Simulation summary

## MnCo2Ni12 (space group C2/m)
DFT (PBEsol) results
density of states within about 0.4 eV of the Fermi level: 1.438 states/eV per atom
spin polarisation near the Fermi level: -46.44 %
largest spin moment on one atom: 2.719 μB
energy of mixing from CoNi4 and MnNi4 in the R-3m structure: 1.274 meV/atom

## monoclinic VB3 (space group C2/m, no. 12)
r²SCAN+rVV10 results
density of states within about 0.2 eV of the Fermi level: 0.178 states/eV per atom

## HfRhCuZn (space group F-43m), (110) surface, 4.4 Å film
r2SCAN meta-GGA results
work function: 4.0 eV

## BaIr8P4 (space group I4/m), (110) surface, 7.3 Å film
r2SCAN meta-GGA results
density of states within about 0.2 eV of the Fermi level: 0.397 states/eV per atom

## orthorhombic Cr3V (space group Cmcm, no. 63)
r2SCAN meta-GGA results
calculated band gap: 0.0 eV

## rock-salt ScSe, (110) surface, t_film = 9.5 Å
HISS results
calculated band gap: 0.0 eV

## monoclinic Zn2Cd8SeS7Te2 (space group C2, no. 5)
SevenNet-0 (machine-learned potential) results
volume: 27 Å³/atom

## Pt3Pd13 (space group Amm2)
HSE06 hybrid DFT results
density of states within about 0.4 eV of the Fermi level: 1.256 states/eV per atom

## rhombohedral BiKTe2 (space group R-3m, no. 166)
HISS results
calculated band gap: 1.8 eV

## ilmenite-type VCuO3 (space group R-3, no. 148)
vdW-DF2 results
calculated widest gap near the Fermi level: 0.746 eV
calculated gap between filled and empty levels: 0.746 eV

## MgLaRu (space group P-62m), (10-10) surface, 18.8 Å film
DFT (PBEsol) results
surface energy: 0.9 J/m2

## monoclinic Hf4ScN5 (space group C2/m, no. 12), phosphorus-for-nitrogen substitution (site 1 of 3), sublattice concentration 1/15
r²SCAN+D3(BJ)-ATM results
substitution energy: 3.3 eV

## CuAl2-type CuIn2 (space group I4/mcm, no. 140)
vdW-DF results
volume: 22 Å³/atom

## TaPd2 (space group Immm), Pt substituting for Pd, 1 in 18
BLYP results
density of states within about 0.4 eV of the Fermi level: 0.582 states/eV per atom

## rhombohedral InSc2S (space group R3m, no. 160), (11-20) surface, t_film = 7.0 Å
HSE06 hybrid DFT results
density of states within about 0.2 eV of the Fermi level: 0.614 states/eV per atom

## cubic IrV7 (space group Im-3m, no. 229)
mBEEF results
remark: doubtful: the cell isn't fully relaxed
density of states within about 0.4 eV of the Fermi level: 1.161 states/eV per atom

## chalcopyrite MgGeAs2, copper-for-magnesium substitution, sublattice concentration 1/8
r2SCAN meta-GGA results
lattice constant a: 5.937 Å
lattice constant c: 11.00 Å
mean distance from the doped site to its 4 nearest neighbours: 2.432 Å
change in volume per atom: -1.703 %

## tetragonal In5AgLa (space group P4/mmm, no. 123)
vdW-DF-cx results
density of states within about 0.4 eV of the Fermi level: 0.454 states/eV per atom

## tetragonal Al2AgMn (space group P4/mmm, no. 123), (110) surface, t_film = 7.9 Å
r2SCAN meta-GGA results
work function: 4.6 eV

## KLiAgVO4 (space group I-4)
PBEsol+U results
remark: doubtful
hole mass (harmonic mean over directions): 4.941 m_e

## tetragonal Al2Zn2Mg (space group I4/mmm, no. 139), (100) surface, t_film = 5.8 Å
r2SCAN meta-GGA results
surface energy: 1.1 J/m2

## Na3Tl2Br5 (space group C2/m)
r²SCAN+SOC results
hole mass (harmonic mean over directions): 1.045 m_e

## Bi5S8 (space group F-43m), Se substituting for S (3-fold site), 1 in 16
HSE06 hybrid DFT results
remark: doubtful: the cell's symmetry or starting geometry may have kept it from a lower structure
density of states within about 0.4 eV of the Fermi level: 0.230 states/eV per atom

## monoclinic Si (space group P21/m, no. 11)
r2SCAN meta-GGA results
lattice constant a: 6.634 Å
lattice constant b: 3.848 Å
lattice constant c: 14.76 Å

## Ga2Al3 (space group R-3m), Zn substituting for Al (next to 6 Al and 6 Ga), 1 in 21
DFT (PBEsol) results
remark: doubtful
density of states within about 0.4 eV of the Fermi level: 0.360 states/eV per atom

## hexagonal Ga6Pd4Ca (space group P-6m2, no. 187), platinum-for-palladium substitution (9-fold site), sublattice concentration 1/12
DFT (PBEsol) results
substitution energy: -0.3 eV

## tetragonal Ca3BaSe4 (space group P4/mmm, no. 123), (110) surface, t_film = 6.1 Å
r2SCAN meta-GGA results
surface energy: 0.3 J/m2

## InTi2N MAX phase, iron-for-titanium substitution, sublattice concentration 1/16
BEEF-vdW results
remark: doubtful: it includes the strain energy of another functional's geometry
substitution energy: 2.3 eV

## monoclinic Ni4Co2Fe (space group Cm, no. 8)
PBEsol+DMFT results
largest lasting moment of a d shell in the paramagnet: 1.934 μB
largest instantaneous moment of a d shell: 2.442 μB

## monoclinic SnGe11 (space group Pm, no. 6), neutral germanium vacancy (site 9 of 11), 24-atom supercell, Sn-rich conditions
HSE06 hybrid DFT results
remark: doubtful: it includes the strain energy of another functional's geometry
defect formation energy: 2.4 eV

## orthorhombic Co5Nb (space group Cmmm, no. 65)
SCAN+rVV10 results
calculated band gap: 0.0 eV

## orthorhombic GaInAs2 (space group Pmm2, no. 25), sulfur-for-arsenic substitution (next to 3 Ga and 1 In), sublattice concentration 1/12
SevenNet-l3i5 (machine-learned potential) results
substitution energy: -0.2 eV